Relaxed structures from a DFT study of a free-standing (111) film of 3 cation layers cut from polar orthorhombic (Pca21) ZrO2; polar axis c, with 4 × (O replaced by 2 F) on each face per 46 Å² cell

They can include metastable forms, forms that only their symmetry keeps from distorting, and reference structures, such as a clean host or a free molecule. Many lattices were held, and may come from another functional. Learned potentials proposed many of the starting structures, and made any amorphous part.

A film (16 F, 16 O and 12 Zr atoms), relaxed in r2SCAN+rVV10:
44
Lattice="7.1749 0 0 3.5716 6.3778 0 0 0 24.9" pbc="T T F"
F 3.422 4.686 7.002
F 5.851 1.629 7.7
F 8.409 3.305 8.173
F 5.742 4.509 8.291
F 8.87 5.726 8.716
F 0.731 0.242 8.902
O 3.677 2.55 8.89
Zr 3.56 4.563 8.86
Zr 5.278 1.422 9.512
Zr 1.847 1.847 9.643
Zr 7.27 4.519 9.686
O 6.892 2.55 10.023
O 3.4 0.247 10.119
O 9.223 3.83 10.402
F 4.989 4.607 10.543
F 6.265 0.076 10.926
O 4.568 2.137 11.536
O 1.618 1.516 11.623
O 7.238 4.59 11.807
Zr 3.534 0.456 12.327
Zr 8.851 3.442 12.623
Zr 5.359 3.719 12.626
O 3.375 4.503 12.708
Zr 7.252 0.219 12.848
O 5.491 5.796 13.07
O 6.897 2.266 13.195
O 5.149 0.04 13.475
O 2.916 2.023 13.757
O 8.069 4.026 14.522
O 5.22 3.536 14.7
O 0.242 0.329 14.928
Zr 6.971 2.426 15.314
F 3.139 4.322 15.338
F 3.103 0.013 15.52
Zr 3.555 2.268 15.632
Zr 8.882 5.751 15.592
O 5.253 1.367 16.026
F 1.627 2.15 16.418
Zr 4.988 5.227 16.395
F 6.452 3.706 16.83
F 10.479 5.962 17.184
F 4.084 3.486 17.266
F 8.202 5.179 17.258
F 5.728 6.073 17.898

A film (16 F, 16 O and 12 Zr atoms), relaxed in r2SCAN+rVV10:
44
Lattice="7.1749 0 0 3.5716 6.3778 0 0 0 26.6" pbc="T T F"
F 3.361 4.608 7.01
F 5.804 1.757 7.789
F 8.132 3.154 8.24
F 5.62 4.515 8.421
O 8.743 5.693 8.805
F 0.549 0.278 8.941
O 3.513 2.511 8.86
Zr 3.369 4.597 8.882
Zr 5.05 1.289 9.469
Zr 1.77 1.801 9.649
Zr 7.241 4.622 9.655
O 3.201 0.244 10.113
F 6.667 2.541 10.136
O 9.068 3.724 10.449
F 4.652 4.644 10.634
F 6.081 0.144 11.021
O 4.348 2.114 11.533
O 1.426 1.448 11.62
O 7.084 4.596 11.773
Zr 3.333 0.423 12.372
Zr 8.663 3.388 12.643
Zr 5.137 3.694 12.621
Zr 7.117 0.222 12.863
O 3.141 4.509 12.869
O 5.319 5.739 13.11
O 6.777 2.311 13.175
O 4.95 0.075 13.505
O 2.633 1.907 13.814
O 4.892 3.26 14.585
O 8.003 4.043 14.564
O 7.07 0.354 14.897
Zr 6.697 2.422 15.293
Zr 8.916 5.72 15.448
F 6.679 6.312 15.646
Zr 3.381 2.212 15.652
O 5.138 1.33 16.158
F 3.026 4.176 16.162
F 1.325 2.156 16.315
F 6.186 3.831 16.905
F 8.243 5.343 17.396
F 4.307 5.999 17.59
F 3.114 1.319 17.762
Zr 6.191 5.731 17.765
F 6.355 5.3 19.59

A film (16 F, 16 O and 12 Zr atoms), relaxed in r2SCAN+rVV10:
44
Lattice="7.1749 0 0 3.5716 6.3778 0 0 0 26.3" pbc="T T F"
F 3.24 4.747 6.979
F 5.89 1.608 7.689
F 8.044 3.18 8.007
F 5.637 4.423 8.118
F 8.546 5.697 8.348
F 0.909 0.266 8.464
O 3.575 2.64 8.746
Zr 3.424 4.759 8.844
Zr 1.82 1.885 9.333
Zr 5.095 1.301 9.392
Zr 7.12 4.597 9.465
O 3.28 0.244 9.902
F 6.713 2.573 9.966
O 9.026 3.859 10.137
F 4.932 4.591 10.356
O 9.926 6.361 10.4
O 1.533 1.544 11.314
O 4.491 2.083 11.337
O 7.1 4.584 11.597
Zr 3.337 0.436 12.147
Zr 7.058 0.216 12.379
Zr 8.696 3.406 12.386
Zr 5.204 3.704 12.458
O 3.213 4.453 12.545
O 5.275 5.789 12.766
O 6.838 2.267 12.904
O 5.016 0 13.165
O 2.733 1.899 13.573
O 8.083 3.987 14.304
O 5.001 3.253 14.388
O 7.122 0.29 14.55
Zr 6.814 2.315 15.02
Zr 9.031 5.676 15.146
Zr 3.473 2.159 15.418
F 6.777 6.257 15.35
O 5.235 1.265 15.878
F 3.095 4.115 15.909
F 1.417 2.077 16.062
F 6.328 3.735 16.667
F 8.361 5.309 17.11
F 4.437 5.926 17.262
F 3.22 1.247 17.486
Zr 6.314 5.642 17.483
F 6.442 5.253 19.321
